Simulation summary

Calculations on barium strontium copper germanide (BaSrCuGe) [R3m] with r2SCAN+rVV10 yield a plasma frequency of 2.65 eV, a Fermi velocity vF (rms) of 3.76 ×10⁵ m/s, a ρ0λ product of 27.9 ×10⁻¹⁶ Ω m², an ωp,min of 1.44 eV, a maximum plasma energy ħω_p of 3.09 eV and a ρ0λ along the best axis of 21.3 ×10⁻¹⁶ Ω m².
Calculations on titanium silver carbide (Ti2AgC) [R-3m] with r2SCAN yield a worst-axis ρ0λ of 32.4 ×10⁻¹⁶ Ω m² and a spin polarization P of the electric current of -5 %.